{"compound": "Na2SiO3", "space_group": "#36", "method": "PBE0", "calculated smallest valence-to-conduction band separation at the same k-point [eV]": 6.75, "crystal density [g cm⁻³]": 2.63, "energy above the lowest-energy combination of other phases [meV/atom]": -46, "experimental value": "density 2.61 g/cm³ (298 K)"}
{"compound": "Na2CdSe2", "space_group": "P-4m2", "method": "r2SCAN+rVV10", "calculated smallest valence-to-conduction band separation at the same k-point [eV]": 1.40}
{"compound": "La4O4S3", "space_group": "Amm2", "method": "HSE", "calculated smallest valence-to-conduction band separation at the same k-point [eV]": 3.43, "crystal density [g cm⁻³]": 5.42, "energy above the lowest-energy combination of other phases [meV/atom]": 5}
{"compound": "Cs3RhH4", "space_group": "#139", "method": "HSE", "calculated smallest valence-to-conduction band separation at the same k-point [eV]": 1.96}
{"compound": "HgAu2S2", "space_group": "C2/m", "method": "HSE", "calculated smallest valence-to-conduction band separation at the same k-point [eV]": 2.42}
{"compound": "Rb2NaCrF5", "space_group": "#123", "method": "HSE", "calculated smallest valence-to-conduction band separation at the same k-point [eV]": 4.09, "crystal density [g cm⁻³]": 3.53}
{"compound": "Li2Mg3Te4", "space_group": "#121", "system": "spin polarization neglected", "method": "r2SCAN+rVV10", "calculated smallest valence-to-conduction band separation at the same k-point [eV]": 2.68}
{"compound": "NdMoBO6", "space_group": "#4", "method": "r2SCAN+rVV10", "remark": "4f levels left out", "calculated smallest valence-to-conduction band separation at the same k-point [eV]": 4.07}